First-principles data

| Compound | System | Functional | Remark | E(+3/+1) − E<sub>V</sub>, with E<sub>V</sub> of amorphous InGaZn<sub>4</sub>O<sub>7</sub> [eV] |
|---|---|---|---|---|
| an O vacancy with added H near the interface of amorphous Al2O3 on amorphous InGaZn4O7 | 0.1 Å into the amorphous Al2O3 from interface 1 | TASK | one site in one model; the passivant doesn't stay bonded at the defect; a nearby site is lower; a lower state of another sort isn't counted; includes a wider rearrangement of the stack; the same calculation in HSE06 missed its lab check | 1.08 |